Computed values

BiRu2O6 (P-31m)
functional: r2SCAN
bulk modulus: 145 GPa

Th5Ir2Pt2Cd (P2/m)
functional: r2SCAN
shear modulus G: 25 GPa
tensile modulus: 70 GPa